1. Sr₂ZrHfO₆ [#87]: DFT-PBEsol cell parameter a 5.726 Å, cell parameter along the c axis 8.291 Å, mass per unit volume 6.609 g/cc, average nearest-neighbor distance ⟨dNN⟩ 2.173 Å
2. Ti₃NiSi₈ [#221]: DFT (LDA) compression modulus 112 GPa